* low-density amorphous InGaZnO₄ (5.24 g/cm³) with an O vacancy, 168-atom supercell, sample 6: HSE06 (relaxed in HSE06) + transition-state theory with r2SCAN prefactors (remark: a learned potential made the glass; not checked against measurements; corrected for the glass's own relaxation) common logarithm of the defect's effective diffusion coefficient in cm² s⁻¹, 100 °C, EF = EC, trapping at charge 0 included -29.1, common logarithm of the defect's effective diffusion coefficient in cm² s⁻¹, 200 °C, EF = EC, trapping at charge 0 included -22.8, common logarithm of the defect's effective diffusion coefficient in cm² s⁻¹, 300 °C, EF = EC, trapping at charge 0 included -18.6, common logarithm of the defect's effective diffusion coefficient in cm² s⁻¹, 400 °C, EF = EC, trapping at charge 0 included -15.7